DFT results

Calculations on amorphous Fe70B25Ni5 with r2SCAN (remark: a learned potential made the glass; this method failed its lab check) yield a lattice component of the thermal conductivity at 300 K of 0.92 W/(m K).
With r2SCAN, we obtain for amorphous Fe75B20W5 (remark: a learned potential made the glass; this method failed its lab check) a lattice component of the thermal conductivity at 300 K of 0.84 W/(m K).
Calculations on non-crystalline Fe-Co-Hf (30 at.% Co and 18 at.% Hf, balance Fe) with r2SCAN (remark: a learned potential made the glass; this method failed its lab check) yield a lattice component of the thermal conductivity at 300 K of 0.60 W/(m K).
Calculations on non-crystalline Fe-P (19 at.% P, balance Fe) with r2SCAN (remark: a learned potential made the glass; this method failed its lab check) yield a lattice component of the thermal conductivity at 300 K of 0.89 W/(m K).
Calculations on non-crystalline Fe-B-Mo (23 at.% B and 13 at.% Mo, balance Fe) with r2SCAN (remark: a learned potential made the glass; this method failed its lab check) yield a lattice component of the thermal conductivity at 300 K of 0.80 W/(m K).
Calculations on non-crystalline Co-Hf-Ta (16 at.% Hf and 5 at.% Ta, balance Co) with r2SCAN (remark: a learned potential made the glass; this method failed its lab check) yield a lattice component of the thermal conductivity at 300 K of 0.65 W/(m K).
Calculations on amorphous Fe60B32Y8 with r2SCAN (remark: a learned potential made the glass; this method failed its lab check) yield a lattice component of the thermal conductivity at 300 K of 0.68 W/(m K).
Calculations on non-crystalline Co-P-B (6 at.% P and 5 at.% B, balance Co) with r2SCAN (remark: a learned potential made the glass; some cells are partly ordered; this method failed its lab check) yield a lattice component of the thermal conductivity at 300 K of 1 W/(m K).
Calculations on non-crystalline Co-Fe-B (28 at.% Fe and 15 at.% B, balance Co) with r2SCAN (remark: a learned potential made the glass; this method failed its lab check) yield a lattice component of the thermal conductivity at 300 K of 0.94 W/(m K).
With r2SCAN, we obtain for non-crystalline Co-B-Fe (34 at.% B and 21 at.% Fe, balance Co) (remark: a learned potential made the glass; this method failed its lab check) a lattice component of the thermal conductivity at 300 K of 0.88 W/(m K).
With r2SCAN, we obtain for non-crystalline Fe-Ni-B-Co (24 at.% Ni, 12 at.% B and 12 at.% Co, balance Fe) (remark: a learned potential made the glass; some cells are partly ordered; this method failed its lab check) a lattice component of the thermal conductivity at 300 K of 0.93 W/(m K).
Calculations on non-crystalline Co2FeSi with r2SCAN (remark: a learned potential made the glass; some cells are partly ordered; this method failed its lab check) yield a lattice component of the thermal conductivity at 300 K of 0.88 W/(m K).
With r2SCAN, we obtain for non-crystalline Fe-Si-Zr (16 at.% Si and 16 at.% Zr, balance Fe) (remark: a learned potential made the glass; this method failed its lab check) a lattice component of the thermal conductivity at 300 K of 0.72 W/(m K).
Calculations on non-crystalline Fe-B-Ni-Nb (20 at.% B, 18 at.% Ni and 11 at.% Nb, balance Fe) with r2SCAN (remark: a learned potential made the glass; this method failed its lab check) yield a lattice component of the thermal conductivity at 300 K of 0.83 W/(m K).
With r2SCAN, we obtain for non-crystalline Fe-Si (35 at.% Si, balance Fe) (remark: a learned potential made the glass; this method failed its lab check) a lattice component of the thermal conductivity at 300 K of 0.88 W/(m K).
Calculations on amorphous Co81B10P9 with r2SCAN (remark: a learned potential made the glass; this method failed its lab check) yield a lattice component of the thermal conductivity at 300 K of 0.90 W/(m K).